First-principles data

formula & symmetry & case & method & electron affinity (EA) [eV] \\
\hline
orthorhombic Y2W3O12(011) surface & - & terminated by 2 O (out of 3 O) over W (out of WO), O (out of WO), O, O, O, O, O (out of 3 O), O, Y2W2, 6 O, Y2W2, O, 3 O, O, O, O, O, WO, WO, O, O, O, O, 3 O and O, from the bulk band edges & r2SCAN & 3.49 \\
NaLuS2 (sodium lutetium sulfide) & R-3m & (10-14) surface plane, terminated by S over NaLu, from the bulk band edges & HSE06 & 2.51 \\
BiSe2 (bismuth selenide) & C2/m & (001) surface plane, terminated by Se over Bi, from the bulk band edges & HSE06 & 3.86 \\
anti-bixbyite Be3N2(110) surface & - & terminated by Be2N over Be2N2, from the bulk band edges & r2SCAN & 1.39 \\